Calculated properties

Al(CH<sub>3</sub>)<sub>3</sub>Cl* dissociation into Al(CH<sub>3</sub>)<sub>2</sub>Cl* and CH<sub>3</sub>* on Rh(211)
functional: RPBE//rev-vdW-DF2
remark: a pose with a barely broken bond is lower; the top lies below the separated reactants or products
E<sub>TS</sub> − E<sub>IS</sub>, with the adsorbed reactant as initial state: -0.05 eV

loss of I⁻ from GeClI<sub>3</sub> on gas-phase electron attachment to leave neutral GeClI<sub>2</sub>
functional: ωB97M-V//ωB97X-D3(BJ)
remark: not checked against measurements
0 K thermochemical limit for the reaction: -0.67 eV

aqueous cleavage of the Si-O bond of Si(OH)3-OB(OH)3⁻ (a cluster model of borosilicate glass) by F⁻, 3 further explicit waters, etchant at 1 mol/L, associative path
functional: B3LYP-D4/C-PCM
remark: this method missed its lab check; continuum solvation is poor at so high a charge
rise in G at 25 °C evaluated between the same two points as the ωB97M-V barrier: 92.0 kJ mol⁻¹

a-Si<sub>2</sub>N<sub>2</sub>O (1.7 NH<sub>2</sub> nm⁻², 3.4 OH nm⁻², 3.4 NH nm⁻²), etch step (*NH)(*O)SiF2 + HCl(g) → (*O)SiClF2···*NH2 (HCl adding across the Si-N back bond; once the site has reacted with 1 HF), at the Si that starts bonded to F at 1.58, F at 1.60, O at 1.62 and N at 1.68 Å, 1.18 nm² cell
functional: HSE06-D3(BJ)//r2SCAN+rVV10
remark: r2SCAN+rVV10 missed its lab check on barriers; a higher saddle may lie on the way; a lower path may exist; its edge-sharing tetrahedra may be unusually reactive; one patch of a glass that a learned potential made; one site of one small amorphous model; other bonds change too; the saddle covers only a later part of the step; the saddle covers only part of the step; the surface is metastable, as it has a lower form
reverse barrier: 0.20 eV

elementary reaction Al(C<sub>2</sub>H<sub>5</sub>)<sub>3</sub>* → Al(C<sub>2</sub>H<sub>5</sub>)<sub>2</sub>* + C<sub>2</sub>H<sub>5</sub>* on the Al-terminated (001) surface of θ-phase CuAl<sub>2</sub> with chlorine preadsorbed at 8.2 atoms/nm², 1.46 nm² cell
functional: optB88-vdW//rev-vdW-DF2
remark: the same calculation in rev-vdW-DF2 missed its lab check on clean surfaces' barriers; the surface itself rearranges; any barrier to entering the layer is left out
TS energy vs. gas-phase reactant: -0.45 eV

gas-phase dissociation Sn(acac) → Sn + acac, acac: acetylacetonato
functional: PBE0-D3(BJ)//ωB97X-D3(BJ)
remark: not checked against measurements; an atom's spin-orbit lowering may be too small
ΔE<sub>diss</sub>(0 K): 3.54 eV

a-InGaZnO (In:Ga:Zn = 10:1:1), Zn atom (bonded to 4 O; 3.39 Å from the defect) at an O vacancy (charge 0; the missing O was bonded to 4 In; nearest metals In at 2.0 Å, In at 2.0 Å, In at 2.5 Å, In at 3.0 Å and Zn at 3.4 Å)
functional: r2SCAN
remark: such values missed their lab check; a learned potential made the glass; it may ionize in a larger cell; the sign means little, as η is near 1
⁶⁷Zn NQCC (C_Q): 14.2 MHz
EFG asymmetry parameter η: 0.96

amorphous InGaZnO4 with 6.9 OH per nm², reaction O-Hf(NMe2)3* + H2O → O-Hf(NMe2)2(OH)* + HNMe2 (co-reactant's ligand exchange; following O-H* + Hf(NMe2)4 → O-Hf(NMe2)3* + HNMe2; the grafted Hf is bonded to one O and one OH of the surface), 1.16 nm² cell
functional: r2SCAN+rVV10
remark: one patch of a glass that a learned potential made; other bonds change too; the saddle covers only a later part of the step
d(Hf–O) at the TS (bond formed): 2.18 Å
d(H–O) at the TS (bond formed): 1.45 Å
d(H–N) at the TS (bond formed): 1.02 Å
R(O-H) in the transition-state geometry, shorter of the two bonds broken: 1.06 Å
TS bond length of the longer of the two O–H bonds that are cleaved: 1.94 Å
R(Hf-N) in the transition-state geometry, bond broken: 2.41 Å

regular Si-Si bond near the interface of SiO2 on relaxed Si0.25Ge0.75(001), 0.7 Å into the Si0.25Ge0.75 from interface 2, total charge 0, reaction: Si-Si + H2 → Si-H + H-Si
functional: HISS
remark: one path at one site in one model; not checked against measurements
initial-state energy relative to the isolated neutral site and gas-phase H<sub>2</sub>: 1.40 eV
ΔE<sub>FS</sub> vs. neutral site + H<sub>2</sub>(g): 1.01 eV

4H-SiC (P63mc) with B on 6.25% of the Si sites (3.0×10²¹ cm⁻³), periodic array of neutral dopants, site beside 4 C (hexagonal), at the undoped r2SCAN lattice, site symmetry 3m, no spin-orbit coupling
functional: r2SCAN
remark: not checked against measurements; another form is close in energy, and other methods may prefer it
number of free holes contributed by each dopant atom: 1

Si-O bond-breaking step for hydridosilsesquioxane (cluster model SiH(OH)<sub>2</sub>-OSiH<sub>3</sub>) reacting with HF<sub>2</sub>⁻ in water, 3 further explicit waters, etchant at 1 mol/L, associative path
functional: DLPNO-CCSD(T)/CBS//B3LYP-D4 plus ωB97M-V/SMD solvation
remark: this method missed its lab check; the change with temperature is unreliable
log10(k<sub>Eyring</sub>/s⁻¹) per bond at 80 °C with 1 mol/L etchant: 5.1

substrate-free SnO<sub>2</sub> film (tetragonal rutile, P42/mnm) with (001) orientation and 8 layers of cations, bare
functional: r2SCAN+rVV10
remark: not checked against measurements
average bond distance in metal layer 1 counting inward from the surface (mean of top and bottom): 1.975 Å
average bond distance in metal layer 2 counting inward from the surface (mean of top and bottom): 2.087 Å
average bond distance in metal layer 3 counting inward from the surface (mean of top and bottom): 2.060 Å
average bond distance in metal layer 4 counting inward from the surface (mean of top and bottom): 2.064 Å

single Cu adatom at an Ag-substituted close-packed step of Cu(100), with every second edge atom replaced by Ag
functional: transition-state theory on PBEsol with r2SCAN+rVV10's prefactor
remark: the same calculation in r2SCAN+rVV10 missed its lab check on barriers; the adatom is metastable, as it's lower once it enters or rearranges the surface; the added element's arrangement is assumed
Γ<sub>edge</sub> per path for hops along the step foot at 25 °C: 31000 s⁻¹
Γ<sub>edge</sub> per path for hops along the step foot at 100 °C: 1.3e+06 s⁻¹
Γ<sub>edge</sub> per path for hops along the step foot at 250 °C: 8.9e+07 s⁻¹
Γ<sub>edge</sub> per path for hops along the step foot at 400 °C: 9.4e+08 s⁻¹

initially bare amorphous Al2O3, after adsorbing 0.9 HF per nm², 1.11 nm² cell
functional: HSE06//r2SCAN+rVV10
remark: a rebuilt layer, which a real surface needn't reach; one patch of a glass that a learned potential made
vacuum level shift relative to the unmodified surface, referenced to the electrostatic potential deep in the slab: 0.25 eV

F-doped silicon oxide (SiOF) with 7 at.% F (amorphous Si<sub>36</sub>F<sub>8</sub>O<sub>68</sub> model), one H2 molecule
functional: rev-vdW-DF2 on r2SCAN+rVV10 geometries
remark: not checked against measurements; the glass is a bond-switching model
median of E<sub>TS</sub> − E<sub>gas</sub> for permeation over 5 cells (TS: highest point of the easiest path through the glass, gas: free-gas reference state): 0.22 eV
median diffusion barrier over 5 cells (highest point on the lowest-barrier path through the glass, relative to the lowest-energy site): 0.36 eV

gaseous Mo(MeCp)(CO)(NO), name: carbonyl(methylcyclopentadienyl)(nitrosyl)molybdenum
functional: ωB97M-V//ωB97X-D3(BJ)
electronic energy difference (triplet minus singlet): 0.23 eV

methylated a-SiO<sub>2</sub> (SiOCH model) with 2.8 Si-CH<sub>3</sub> and 1.4 OH per nm², reaction C-H* + RuO4 → C-(RuO4·H)* at a full inhibitor layer of (dimethylamino)dimethyl(octyl)silane (bound by SiMe2(nOct)(NMe2) + H* → SiC10H23* + C2H7N; 0.7 per nm²), 1.45 nm² cell, gas at 10 Pa
functional: transition-state theory on optB88-vdW//r2SCAN+rVV10
remark: not checked against measurements; an unconfirmed saddle; one patch of a glass that a learned potential made; the slab may have a lower form; with estimated vibrations
log10 of the rate constant from the adsorbed state in s⁻¹ at 250 °C: 1.2

SiHF<sub>3</sub>* dissociation to SiF<sub>3</sub>* and H* on C54-phase TiSi<sub>2</sub>(131) with mixed Si/Ti termination (indexed with a < b < c)
functional: r2SCAN+rVV10//rev-vdW-DF2
remark: not checked against measurements
reaction energy relative to isolated adsorbed species, without coadsorbate interactions: -0.29 eV

m-zirconium(IV) oxide, H–H defect pair (H<sub>i</sub>–H<sub>i</sub>), charge 0, C1 symmetry, local vibrational mode: the 3rd highest of 4, a rattling of H2 mixed with its rotation, which is far from harmonic
functional: r2SCAN
fraction of the mode's kinetic energy on one of the two H atoms of the defect: 0.92
proportion of the vibrational mode's kinetic energy carried by the other atom of the defect's H pair: 0.05

the gas-phase reaction SiCl3OC(CH3)(CHC(CH3)(O)) → CH3CCC(CH3)O + SiCl3OH
functional: transition-state theory on CCSD(T)//PBE0-D3(BJ) with Lindemann falloff
remark: the same calculation in ωB97M-V missed its lab check on main-group rates
log10 k(T, p) in s⁻¹ for T = 300 °C, p = 100 Pa, bath gas N<sub>2</sub>: -13.1

hydrolysis of the Si–Ge bond in the SiGe cluster model SiH(GeH<sub>3</sub>)<sub>2</sub>-GeH<sub>3</sub> by H2O in aqueous solution, 3 further explicit waters, in pure water, associative path
functional: ωB97M-V/C-PCM//B3LYP-D4
remark: this method missed its lab check; in ωB97M-V/SMD it lies below a neighboring minimum, so is no barrier from that side
free energy of TS1 with respect to the isolated reactants at 25 °C (Si–O formation with 2 H transfers): 121.7 kJ mol⁻¹
Gibbs free energy of TS2 (Si–Ge bond cleavage) relative to the separated reactants at 25 °C: 132.9 kJ mol⁻¹

zinc-blende GaAs [F-43m], Cu on Ga's site
functional: r2SCAN
Bader charge of the Cu atom in charge state -1: 0.24 e
Bader charge of the Cu atom in charge state -2: 0.20 e

gaseous GeMeI2, name: diiodo(methyl)germanium
functional: B2GP-PLYP-D3(BJ)//ωB97X-D3(BJ)
remark: not checked against measurements
IE_v: 7.91 eV
AIE: 7.13 eV
EA (adiabatic): 3.01 eV

CH<sub>4</sub> on clean Pd(111), coverage 0.95 per nm², intact
functional: r2SCAN+rVV10
shortest bond from adsorbate H to surface Pd: 2.35 Å
largest-magnitude change in C-H bond length on adsorption (signed): 0.013 Å